{"compound": "ordered Hf0.5Zr0.5O2", "space_group": "P-4m2", "method": "hybrid DFT (HSE06)", "magnetization M [Bohr magnetons per atom]": 0.00}
{"compound": "Nb2VMn3", "space_group": "P6_3/mmc", "method": "DFT (r2SCAN)", "magnetization M [Bohr magnetons per atom]": 0.00}
{"compound": "Ag2CdSiS4", "space_group": "I-42m", "method": "r2SCAN+rVV10", "magnetization M [Bohr magnetons per atom]": 0.00}
{"compound": "GeMoSe5", "space_group": "R3m", "method": "r2SCAN+rVV10", "magnetization M [Bohr magnetons per atom]": 0.00}
{"compound": "BaHfWO6", "space_group": "P312", "method": "DFT (r2SCAN)", "magnetization M [Bohr magnetons per atom]": 0.00}
{"compound": "Sc3MgPtP5", "space_group": "Cmcm", "method": "r2SCAN+rVV10", "magnetization M [Bohr magnetons per atom]": 0.00}
{"compound": "CoFe4In3O12", "space_group": "P6_3/mmc", "method": "r2SCAN+U", "remark": "the magnetic order is undecided", "magnetization M [Bohr magnetons per atom]": 0.00}
{"compound": "Cd3IrO6", "space_group": "R3", "method": "DFT (r2SCAN)", "remark": "the magnetic order is undecided", "magnetization M [Bohr magnetons per atom]": 0.00}
{"compound": "Ca2La2O5", "space_group": "P2_1/c", "method": "DFT (r2SCAN)", "magnetization M [Bohr magnetons per atom]": 0.00}
{"compound": "Ni2Pd3Cu", "space_group": "P-3m1", "method": "DFT (r2SCAN)", "magnetization M [Bohr magnetons per atom]": 0.42}
{"compound": "MoNi3As3", "space_group": "Pbam", "method": "r2SCAN+rVV10", "magnetization M [Bohr magnetons per atom]": 0.00}
{"compound": "NaSrSb", "space_group": "Pnma", "method": "r2SCAN+rVV10", "magnetization M [Bohr magnetons per atom]": 0.00}
{"compound": "NbPt3Si", "space_group": "Cmcm", "method": "DFT (r2SCAN)", "magnetization M [Bohr magnetons per atom]": 0.00}
{"compound": "Sc4Se5", "space_group": "P-1", "method": "r2SCAN+rVV10", "magnetization M [Bohr magnetons per atom]": 0.00}
{"compound": "BaMgVF6", "space_group": "C2/c", "method": "r2SCAN+U", "magnetization M [Bohr magnetons per atom]": 0.00}
{"compound": "Ba3ZrO5", "space_group": "P4/ncc", "method": "DFT (r2SCAN)", "magnetization M [Bohr magnetons per atom]": 0.00}